Computed values

We ran DFT (LDA) on the (11-20) surface of Ga3PAsSb [P3m1] (6.0 Å film) and found that its mean nearest-neighbour (NN) spacing is 2.410 Å, its film thickness (nucleus to nucleus) is 4.902 Å and its smallest interatomic separation is 2.306 Å.

When the (0001) surface of Ru3Ga [P63/mmc] (4.4 Å film) is calculated with DFT (PBE), the mean nearest-neighbour (NN) spacing is 2.588 Å, the film thickness (nucleus to nucleus) is 2.487 Å and the smallest interatomic separation is 2.539 Å.

When the (11$\bar{2}$0) facet of Sn$_3$Se$_2$Te [P$\bar{3}$m1] (slab thickness = 6.5 Å) is calculated with DFT (r2SCAN), the mean nearest-neighbour (NN) spacing is 2.888 Å, the film thickness (nucleus to nucleus) is 4.401 Å and the smallest interatomic separation is 2.794 Å.

When the (0 0 1) facet of CoNiGeSi [P2$_1$/m] (slab thickness = 17.5 Å) is calculated with DFT (PBEsol), the mean nearest-neighbour (NN) spacing is 2.280 Å, the film thickness (nucleus to nucleus) is 16.28 Å and the smallest interatomic separation is 2.260 Å.

When the (1 1 0) facet of NiIn$_4$ [Ccce] (slab thickness = 5.6 Å) is calculated with DFT (PBE), the mean nearest-neighbour (NN) spacing is 2.622 Å, the film thickness (nucleus to nucleus) is 3.318 Å and the smallest interatomic separation is 2.461 Å.

We ran DFT (PBE) on the (001) surface of stishovite (SiO2) [P42/mnm] (8.1 Å film) and found that its mean nearest-neighbour (NN) spacing is 1.702 Å, its film thickness (nucleus to nucleus) is 7.000 Å and its smallest interatomic separation is 1.666 Å.

We ran DFT (PBE) on the (1 1 0) facet of TaTiC$_2$ [P4/mmm] (slab thickness = 11.0 Å) and found that its mean nearest-neighbour (NN) spacing is 2.132 Å, its film thickness (nucleus to nucleus) is 8.889 Å and its smallest interatomic separation is 2.060 Å.

We ran DFT (PBEsol) on the (101) surface of LaFe2P2 [I4/mmm] (7.1 Å film) (remark: doubtful) and found that its mean nearest-neighbour (NN) spacing is 2.343 Å, its film thickness (nucleus to nucleus) is 6.045 Å and its smallest interatomic separation is 2.137 Å.

We ran DFT (PBE) on the (11$\bar{2}$0) facet of TlInP$_2$ [R3m] (slab thickness = 6.4 Å) and found that its mean nearest-neighbour (NN) spacing is 2.575 Å, its film thickness (nucleus to nucleus) is 4.795 Å and its smallest interatomic separation is 2.544 Å.

We ran DFT (PBE) on the (1 1 0) facet of RuFe [Pm$\bar{3}$m] (slab thickness = 4.2 Å) and found that its mean nearest-neighbour (NN) spacing is 2.525 Å, its film thickness (nucleus to nucleus) is 2.449 Å and its smallest interatomic separation is 2.525 Å.

We ran DFT (PBEsol) on the (0001) facet of AuCu$_3$O$_2$ [R$\bar{3}$m] (slab thickness = 11.6 Å) and found that its mean nearest-neighbour (NN) spacing is 1.876 Å, its film thickness (nucleus to nucleus) is 10.14 Å and its smallest interatomic separation is 1.801 Å.

We ran DFT (PBEsol) on the (11$\bar{2}$0) facet of ordered K$_{0.5}$Na$_{0.5}$I [R$\bar{3}$m] (slab thickness = 7.1 Å) and found that its mean nearest-neighbour (NN) spacing is 3.209 Å, its film thickness (nucleus to nucleus) is 4.982 Å and its smallest interatomic separation is 3.115 Å.

We ran DFT (PBE) on the (11$\bar{2}$0) facet of CuPt-ordered Ga$_{0.5}$Al$_{0.5}$As (slab thickness = 8.1 Å) and found that its mean nearest-neighbour (NN) spacing is 2.468 Å, its film thickness (nucleus to nucleus) is 6.625 Å and its smallest interatomic separation is 2.450 Å.

We ran PBE+D3(BJ) on a sheet of Y2C2IBr [Cm] (1 layer) and found that its mean nearest-neighbour (NN) spacing is 2.211 Å, its geometric thickness (center to center of the outermost atoms) is 6.820 Å, its length of lattice vector a is 3.811 Å and its unit-cell edge length b is 7.067 Å.

We ran DFT (PBEsol) on the (11-20) surface of AlGaO3 [R3c] (7.3 Å film) and found that its mean nearest-neighbour (NN) spacing is 1.848 Å, its film thickness (nucleus to nucleus) is 6.858 Å and its smallest interatomic separation is 1.758 Å.

When the (1 0 0) facet of La$_2$PtAlSi$_2$ [Imm2] (slab thickness = 4.3 Å) is calculated with DFT (PBE), the mean nearest-neighbour (NN) spacing is 2.647 Å, the film thickness (nucleus to nucleus) is 3.092 Å and the smallest interatomic separation is 2.416 Å.

When the (0 1 0) facet of marcasite-type RuSb$_2$ [Pnnm] (slab thickness = 10.0 Å) is calculated with DFT (r2SCAN), the mean nearest-neighbour (NN) spacing is 2.590 Å, the film thickness (nucleus to nucleus) is 8.750 Å and the smallest interatomic separation is 2.507 Å.

When the (010) surface of Bi2Sb2Se3Te3 [C2/m] (4.2 Å film) is calculated with DFT (PBEsol), the mean nearest-neighbour (NN) spacing is 2.686 Å, the film thickness (nucleus to nucleus) is 4.240 Å and the smallest interatomic separation is 2.636 Å.

When the (1 1 0) facet of Ti$_2$MoAl [Fm$\bar{3}$m] (slab thickness = 4.4 Å) is calculated with DFT (PBEsol), the mean nearest-neighbour (NN) spacing is 2.570 Å, the film thickness (nucleus to nucleus) is 2.291 Å and the smallest interatomic separation is 2.535 Å.

When the (1 1 1) facet of Cs$_2$GeCl$_6$ [Fm$\bar{3}$m] (slab thickness = 11.4 Å) is calculated with DFT (LDA), the mean nearest-neighbour (NN) spacing is 2.555 Å, the film thickness (nucleus to nucleus) is 8.445 Å and the smallest interatomic separation is 2.288 Å.

When the (1 1 0) facet of PtAl [P4/mmm] (slab thickness = 13.7 Å) is calculated with DFT (PBE), the mean nearest-neighbour (NN) spacing is 2.635 Å, the film thickness (nucleus to nucleus) is 11.44 Å and the smallest interatomic separation is 2.564 Å.

When the (0 0 1) facet of FeB-type HfSi (slab thickness = 10.4 Å) is calculated with DFT (r2SCAN), the mean nearest-neighbour (NN) spacing is 2.549 Å, the film thickness (nucleus to nucleus) is 9.454 Å and the smallest interatomic separation is 2.404 Å.

We ran DFT (PBE) on a thin (100)-oriented layer of ScAg$_2$ (roughly 7 Å in thickness, outermost Ag sites occupied by Hg) and found that its mean nearest-neighbour (NN) spacing is 2.910 Å, its geometric thickness (center to center of the outermost atoms) is 5.902 Å and its first-neighbor distance from a substitutional site to the film's host atoms is 2.962 Å.

When the (1 0 0) facet of Cd$_4$ZnS$_2$Se$_3$ [Imm2] (slab thickness = 8.3 Å) is calculated with DFT (PBEsol), the mean nearest-neighbour (NN) spacing is 2.442 Å, the film thickness (nucleus to nucleus) is 6.953 Å and the smallest interatomic separation is 2.255 Å.

When the (001) surface of rock-salt BaO [Fm-3m] (8.4 Å film) is calculated with DFT (PBEsol), the mean nearest-neighbour (NN) spacing is 2.684 Å, the film thickness (nucleus to nucleus) is 5.461 Å and the smallest interatomic separation is 2.637 Å.

When the (0 1 0) facet of BiSbTe$_4$ [C2/m] (slab thickness = 6.9 Å) is calculated with DFT (PBEsol), the mean nearest-neighbour (NN) spacing is 2.922 Å, the film thickness (nucleus to nucleus) is 5.506 Å and the smallest interatomic separation is 2.766 Å.

When an atomically thin sheet of SiTe$_2$ [P$\bar{3}$m1] (number of layers: 3) is calculated with PBE+D3(BJ), the mean nearest-neighbour (NN) spacing is 2.712 Å, the geometric thickness (center to center of the outermost atoms) is 16.30 Å and the average interlayer distance d is 6.516 Å.

When the (1 0 0) facet of PbSbS$_2$Br [C2/m] (slab thickness = 13.7 Å) is calculated with DFT (r2SCAN), the mean nearest-neighbour (NN) spacing is 2.656 Å, the film thickness (nucleus to nucleus) is 13.54 Å and the smallest interatomic separation is 2.364 Å.

When the (1 1 0) facet of CoNi$_2$Cu$_2$ [I4/mmm] (slab thickness = 7.0 Å) is calculated with DFT (PBEsol), the mean nearest-neighbour (NN) spacing is 2.406 Å, the film thickness (nucleus to nucleus) is 5.312 Å and the smallest interatomic separation is 2.356 Å.

When the (1 0 0) facet of HfTiGe$_2$Si$_2$ [C2] (slab thickness = 4.3 Å) is calculated with DFT (PBEsol), the mean nearest-neighbour (NN) spacing is 2.503 Å, the film thickness (nucleus to nucleus) is 2.628 Å and the smallest interatomic separation is 2.435 Å.

When a thin (100)-oriented layer of IrCoGeSi (film thickness ~14 Å, plane indexed on the ordered lattice, Ta replacing the outermost Ge atoms) is calculated with DFT (PBE), the mean nearest-neighbour (NN) spacing is 2.393 Å, the geometric thickness (center to center of the outermost atoms) is 12.66 Å and the first-neighbor distance from a substitutional site to the film's host atoms is 2.420 Å.

We ran DFT (PBE) on the (1 1 0) facet of CsTlClI [P4mm] (slab thickness = 10.6 Å) and found that its mean nearest-neighbour (NN) spacing is 3.214 Å, its film thickness (nucleus to nucleus) is 7.036 Å and its smallest interatomic separation is 2.898 Å.